We ran DFT-PBEsol on the band of the O-H stretch of OH bonded to Si (3 modes per cell) at the reacting site before the step O-H* + HfCl4 → O-HfCl3* + HCl on Si(100)-2×1 saturated with one OH and one H per dimer (OH groups aligned on one side of the row) (1.2 nm² cell) (remark: not checked against measurements) and found that its absolute IR intensity A per cell (E-field perpendicular to the surface) is 53 km/mol.
When the band of the Si-F stretch of F bonded to Si (mixed with the motion of the slab's own bonds; 4 modes per cell) on amorphous SiO2 with 4.1 F per nm² (1.5 nm² cell) is calculated with DFT-PBEsol (remark: not checked against measurements; one small patch, and a learned potential made the glass; rough, from few k-points), the in-plane infrared intensity Ix + Iy per cell is 530 km/mol.
When the band of the twist of NH2 bonded to two Si (mixed with the Mo-N stretch of N bonded to Mo and Si; one mode per cell) at the reacting site after the step N-H* + MoCl5 → N-MoCl4* + HCl on β-Si3N4(0001) surface terminated with 6.0 NH2 and 6.0 NH per nm² (1.5 nm² cell) is calculated with r2SCAN+rVV10 (remark: not checked against measurements; the product may have lower forms), the absolute IR intensity A per cell (E-field perpendicular to the surface) is 73 km/mol.
We ran rev-vdW-DF2 on the band of the Ge-H stretch of GeH bonded to three Ge (3 modes per cell) at the reacting site before the step O-H* + HfCl4 → O-HfCl3* + HCl on Ge(100)-2×1 saturated with one OH and one H per dimer (OH groups aligned on one side of the row) (1.3 nm² cell) (remark: not checked against measurements) and found that its absolute IR intensity A per cell (E-field perpendicular to the surface) is 58 km/mol.